Compound & Space group & System & Theory & Remark & Ionization energy [eV] \\
\hline
NaTaOCl4 & C2/m & freestanding sheet, 2 monolayers & r2SCAN+D3(BJ) & doubtful: the cells may differ in a second way, such as a distortion that only some of them made, so their differences needn't come from the stated change & 8.29 \\